Simulation summary

- Pd2Cu3In2 in C2/m: MACE-MPA-0 (machine-learned potential) atomic volume 15.6 Å³/atom
- rhombohedral Ca2MnBr6 in R-3, #148: DFT-HSE06 theoretical E_gap 4.90 eV